Within PBEsol on HSE06 geometries, a S-on-O substitution (S_{O}) in baddeleyite (ZrO2) (charge -1, spin 1/2, on the O site with 3 Zr at a mean 2.09 Å, about C1 symmetry, nucleus: Zr with 7 O at 2.06 to 2.30 Å, 5.63 Å from the atom with the most spin) (remark: hardly checked against measurements for such a metal; the orbital term is left out, and may be large; the isotropic part lacks core polarization) is found to have an axial hyperfine parameter b of ⁹¹Zr (defined by A∥ = a + 2b) of 0.45 MHz.